Simulation summary

- InGaZnO4 (amorphous, low density, 5.24 g/cm³), O atom (bonded to 2 In, 1 Ga and 1 Zn; 3.77 Å from the defect) at interstitial H (charge -1; as H on metal; nearest metals Zn at 1.8 Å, In at 1.9 Å, Zn at 2.7 Å, Ga at 2.7 Å and In at 2.8 Å): HSE06 on r²SCAN geometries (remark: such values missed their lab check; a learned potential made the glass; usually not the lowest form at this charge; includes a lasting rearrangement of the glass) ¹⁷O QCC (C_Q) -2.35 MHz